Calculated properties

r²SCAN+rVV10 run on Zn₂Hg₂TeS₃(11-1) surface (No. 5) finished: surface energy σ = 0.42 J m-2
DFT-r2SCAN run on SnCu₅(11-1) surface (No. 12) finished: surface energy σ = 1.19 J m-2